Within DFT-r2SCAN, Ti2WZn [Fm-3m] is found to have a colour CIELAB (L*) of 80, a colour CIELAB (a*) of 0.00, a colour CIELAB (b*) of 3 and a colour CIELAB (C*) of 3.